Calculated properties

r2SCAN+rVV10 run on YCl (R-3m) finished: Y 4d orbital occupancy per atom = 1.8, VBM-referenced center of mass of the occupied Y 4d partial DOS = -1.81 eV, Cl 3p orbital occupancy per atom = 5.4, VBM-referenced center of mass of the occupied Cl 3p partial DOS = -5.33 eV
r2SCAN run on Sr5TaN4F2 (Amm2) finished: Ta 5d orbital occupancy per atom = 2.9, VBM-referenced center of mass of the occupied Ta 5d partial DOS = -3.95 eV, N 2p orbital occupancy per atom = 4.6, VBM-referenced center of mass of the occupied N 2p partial DOS = -3.05 eV, F 2p orbital occupancy per atom = 5.8, VBM-referenced center of mass of the occupied F 2p partial DOS = -7.65 eV
r2SCAN run on Ba6Ge2N (P21/c) finished: Ba 5p orbital occupancy per atom = 6.0, VBM-referenced center of mass of the occupied Ba 5p partial DOS = -13.74 eV, Ge 4s orbital occupancy per atom = 1.8, VBM-referenced center of mass of the occupied Ge 4s partial DOS = -6.85 eV, Ge 4p orbital occupancy per atom = 4.2, VBM-referenced center of mass of the occupied Ge 4p partial DOS = -0.62 eV
r2SCAN+U+rVV10 run on Fr2CoCl6 (Fm-3m) finished: Co 3d orbital occupancy per atom = 7.2, VBM-referenced center of mass of the occupied Co 3d partial DOS = -3.46 eV, Cl 3p orbital occupancy per atom = 5.5, VBM-referenced center of mass of the occupied Cl 3p partial DOS = -1.37 eV
r2SCAN+rVV10 run on Sr6GeN2 (C2/m) finished: Ge 4s orbital occupancy per atom = 1.7, VBM-referenced center of mass of the occupied Ge 4s partial DOS = -7.44 eV, Ge 4p orbital occupancy per atom = 4.3, VBM-referenced center of mass of the occupied Ge 4p partial DOS = -1.08 eV, N 2p orbital occupancy per atom = 4.9, VBM-referenced center of mass of the occupied N 2p partial DOS = -1.73 eV
r2SCAN run on Ra3Yb2O5Te (P4/mmm) finished: Te 5s orbital occupancy per atom = 1.8, VBM-referenced center of mass of the occupied Te 5s partial DOS = -9.42 eV, Te 5p orbital occupancy per atom = 5.3, VBM-referenced center of mass of the occupied Te 5p partial DOS = -1.02 eV
r2SCAN+U+rVV10 run on Co3TeO8 (C2/m) finished: Co 3d orbital occupancy per atom = 7.1, VBM-referenced center of mass of the occupied Co 3d partial DOS = -2.71 eV, Te 5s orbital occupancy per atom = 0.8, VBM-referenced center of mass of the occupied Te 5s partial DOS = -10.07 eV, Te 5p orbital occupancy per atom = 1.2, VBM-referenced center of mass of the occupied Te 5p partial DOS = -6.31 eV
r2SCAN+U run on MnRuO4 (I41md) finished: Mn 3d orbital occupancy per atom = 4.8, VBM-referenced center of mass of the occupied Mn 3d partial DOS = -5.21 eV, Ru 4d orbital occupancy per atom = 5.8, VBM-referenced center of mass of the occupied Ru 4d partial DOS = -3.74 eV, O 2p orbital occupancy per atom = 4.9, VBM-referenced center of mass of the occupied O 2p partial DOS = -4.64 eV
r2SCAN+rVV10 run on K6OCl3 (R-3c) finished: K 3p orbital occupancy per atom = 5.9, VBM-referenced center of mass of the occupied K 3p partial DOS = -15.43 eV, O 2p orbital occupancy per atom = 5.4, VBM-referenced center of mass of the occupied O 2p partial DOS = -1.75 eV, Cl 3p orbital occupancy per atom = 5.8, VBM-referenced center of mass of the occupied Cl 3p partial DOS = -5.38 eV
r2SCAN run on Ni4Pd5 (I4/mmm) finished: Ni 3d orbital occupancy per atom = 8.7, centroid of the occupied Ni 3d PDOS (E_F = 0) = -2.28 eV, Pd 4d orbital occupancy per atom = 9.3, centroid of the occupied Pd 4d PDOS (E_F = 0) = -3.00 eV